Simulation summary

At the LAK on r²SCAN geometries level, a Ga atom (bonded to 5 O; 3.76 Å from the defect) at an O vacancy (charge +2; the missing O was bonded to 2 Ga and 1 Zn; nearest metals Ga at 1.8 Å, Zn at 2.0 Å, Ga at 2.1 Å, Ga at 3.3 Å and Ga at 3.7 Å) in a-InGaZnO4 at a low density of 5.53 g/cm³ (remark: such values missed their lab check; a learned potential made the glass) shows a nuclear quadrupole coupling constant C_Q of ⁷¹Ga of 17.8 MHz.